DFT results

* gaseous IF4, name: iodine tetrafluoride: r2SCAN-D4//ωB97X-D3(BJ) (remark: not checked against measurements) first vertical ionization energy 11.18 eV, adiabatic ionisation energy 9.78 eV, electron affinity (vertical) 3.10 eV, electron affinity (adiabatic) 4.50 eV, VDE of the anion 4.79 eV
* gaseous Mg(allyl)2, name: bis(allyl)magnesium: PBE0-D3(BJ)//ωB97X-D3(BJ) (remark: not checked against measurements) first vertical ionization energy 7.41 eV, adiabatic ionisation energy 7.13 eV, adiabatic EA with rearrangement of the anion 0.38 eV, vertical photodetachment energy of the anion in its rearranged form 1.18 eV